crystal  symmetry  case  functional  remark  result
delta-vanadium mononitride  -  dilute O substitutional on N  r2SCAN meta-GGA  -  heat of solution at saturation 1.17 eV; change of volume 1.7 Å³ per solute atom
wurtzite-stannite CdCu2S4Si  -  Cd-on-Cu antisite  HSE06 hybrid DFT  further charges may be stable  transition level above valence band (+1/0) 2.30 eV; transition level below conduction band (+1/0) 0.04 eV
In0.75La1.25O3  Ia-3  random alloy  r2SCAN meta-GGA  The cell didn't keep the structure that is given, since its atoms moved up to 0.9 Å from their sites, so its values are those of a distorted form  mean lengths of the given structures bonds (In–O) 2.27 Å; mean lengths of the given structures bonds (La–O) 2.43 Å
Pb0.75V0.25O  P4/nmm  statistically disordered mixed crystal  r²SCAN+rVV10  -  mean sizes of spin moments in atomic spheres (V) 1.75 μB
trigonal MgO8Zn7  P3m1  Ce substitutional on Zn, on the 1b lattice site, (x, y, z) = (1/3, 2/3, 0.5)  r²SCAN with HSE06 band edges  further charges may be stable  emission width at 300 K (hole capture at charge +1) 0.46 eV
Mg4TeSe3  R3m  self-trapped hole  r²SCAN+rVV10  no self-trapped carrier was found  trapping energy 0.00 eV
orthorhombic hafnium dioxide  Pca2_1  Sr substitutional on Hf neighboring a Sr substitutional on Hf  r2SCAN meta-GGA  the host may rearrange around Sr_Hf–Sr_Hf(+2)  transition level above valence band (+2/0) -0.14 eV
orthorhombic MgSe2Zn  Pmn2_1  H interstitial  HSE06 hybrid DFT  -  transition level above valence band (+1/-1) 1.72 eV; transition level below conduction band (+1/-1) 1.29 eV
antiperovskite InNSc3  Pm-3m  dilute O substitutional on N  r2SCAN meta-GGA  with a chemical potential of -4.83 eV for the replaced atom  heat of solution from its element -6.65 eV
monoclinic bismuth disulfide  C2/m  As substitutional on S, Wyckoff position 4i (0.42, 0, 0.47), at the chemical potential limit that most favours the defect  r²SCAN+rVV10 with HSE06 band edges  -  formation energy with Fermi level at valence band top (charge +3) -0.10 eV; formation energy with Fermi level at valence band top (charge +2) 0.54 eV; formation energy with Fermi level at valence band top (charge +1) 0.85 eV; formation energy with Fermi level at valence band top (charge 0) 1.54 eV; formation energy with Fermi level at valence band top (charge -1) 1.91 eV
tetragonal SeTaTi  P4/nmm  -  r²SCAN+rVV10  -  energy of formation -0.86 eV/atom
rhombohedral LaAlO3  R-3c  N on O's site  HSE06 hybrid DFT  -  net spin moment (charge +4) 1 μB; net spin moment (charge +3) 0 μB; net spin moment (charge 0) 1 μB; net spin moment (charge -1) 0 μB